Simulation summary

Al4CoTi2 [No. 8] / PET-OMat-S (machine-learned potential) / lowest q = 0 optical phonon frequency ν_opt (minus sign if imaginary): 88.13 cm^-1